Calculated properties

With a learned potential, quasi-harmonic to first order, on a structure that the potential relaxed and DFT didn't, we obtain for NiSi3P4 in I-42m a mean linear thermal expansivity at 300 K calculated with a machine-learned force field (MLFF) of 3.9 ppm/K, a MLIP-predicted mean CLTE, 300 K to 1000 K of 5.1 ppm/K, a Grüneisen parameter γ at 300 K (MLIP) of 0.72, a thermal pressure coefficient αK_T at 300 K (MLIP) of 1.38 MPa/K, an α_a(300 K) from a machine-learned interatomic potential of 4.0 ppm/K and a b-axis CTE at 300 K (ML potential) of 4.0 ppm/K.

With DFT (r2SCAN), we obtain for MgHg(SCN)4 in P-1, triclinic a net magnetization of 0.0 μB/atom.

Calculations on TiW3 in Fm-3m with DFT (r2SCAN) yield a thermal pressure coefficient at 300 K (r2SCAN) of 4.10 MPa/K and an absolute value of the mean linear CTE at 300 K from r2SCAN of 5.3 ppm/K.

Calculations on La2Pt in Pnma, orthorhombic with DFT (r2SCAN) yield a net magnetization of 0.0 μB/atom.